Simulation summary

isolated ZrO₂(111) slab of 5 cation planes built from the cubic P4̄3m phase, at -6% biaxial strain, bare, held to its symmetry by r2SCAN on r2SCAN+rVV10 geometries (remark: not checked against measurements; includes the effect of the field from its faces' net charge; keeps its phase only while its symmetry is held) -> surface excess energy per unit area, averaged over both sides and referenced to the equally strained crystal 0.712 J m⁻², energy relative to the unstrained bulk monoclinic (P21/c) phase 468.7 meV per cation
slab model of the tetragonal HfO₂ (110) surface (P42/nmc, free-standing, 6 cation layers), indexed on a 3.6 × 3.6 × 5.2 Å cell, with 1 × (O replaced by 2 Cl) on each face per 26 Å² cell by PBEsol on r2SCAN+rVV10 geometries (remark: not checked against measurements; the film left that phase as it relaxed, and what it became depends on the search) -> excess energy normalised to surface area, averaged over both sides, taking the crystal and free HCl and H₂O at 0 K as zero 0.660 J m⁻², total energy referenced to the monoclinic (P21/c) bulk crystal and isolated HCl and H₂O at T = 0 K 313.5 meV per cation, absolute vacuum-level difference between the two surfaces 0.00 eV
a free-standing (001) film of 6 cation layers cut from polar orthorhombic (Pca21) Hf0.5Zr0.5O2, polar axis c, Hf and Zr in alternate planes, with 2 × (F⁻ added on the positive face and O replaced by F on the negative face) per 26 Å² cell, faces named by its polarization as cut by r2SCAN on r2SCAN+rVV10 geometries (remark: not checked against measurements; the film left that phase as it relaxed, and what it became depends on the search) -> excess energy normalised to surface area, averaged over both sides, taking the crystal and free HF and H₂O at 0 K as zero -0.262 J m⁻², total energy referenced to the monoclinic (P21/c) bulk crystal and isolated HF and H₂O at T = 0 K -16.7 meV per cation, E_vac(P+ face) − E_vac(P− face) 0.01 eV